Calculated properties

Crystal; Symmetry; System; Theory; Remark; Result
tetragonal Fe5Sn7; No. 107; indium incorporated on the tin sublattice (site 1 of 3), 1/21 substitution; BLYP; -; "density of states within about 0.4 eV of the Fermi level 0.784 states/eV per atom; spin polarisation near the Fermi level -29.30 %; net spin moment of the cell 28.29 μB; largest spin moment on one atom 2.104 μB"
monoclinic HfNb2S8Zr; No. 12; neutral sulfur vacancy (site 4 of 4), supercell size: 24 atoms; HSEsol; -; density of states within about 0.4 eV of the Fermi level 0.406 states/eV per atom
cubic Fe4HfMo; No. 216; neutral molybdenum vacancy, supercell size: 24 atoms; DFT-LDA; -; "density of states within about 0.4 eV of the Fermi level 1.484 states/eV per atom; spin polarisation near the Fermi level -3.75 %; net spin moment of the cell 12.62 μB; largest spin moment on one atom 0.899 μB"
trigonal Si5Yb3; No. 157; -; r2SCAN meta-GGA; doubtful; density of states within about 0.4 eV of the Fermi level 4.166 states/eV per atom
NiPdGe2; Pmn21; -; SG4; -; density of states within about 0.4 eV of the Fermi level 0.322 states/eV per atom
tetragonal Ru2Ti3Zr; No. 123; -; SCAN; -; density of states within about 0.4 eV of the Fermi level 0.719 states/eV per atom
cubic F6NbV; No. 225; neutral niobium vacancy, supercell size: 32 atoms; DFT-LDA; not the ground state; "density of states within about 0.4 eV of the Fermi level 0.727 states/eV per atom; spin polarisation near the Fermi level 15.67 %; net spin moment of the cell 7.049 μB; largest spin moment on one atom 2.351 μB"
HfTi3C2Si2; Pm; neutral C vacancy (next to 1 Hf and 5 Ti), 32-atom cell; r2SCAN+SOC; -; density of states within about 0.4 eV of the Fermi level 0.497 states/eV per atom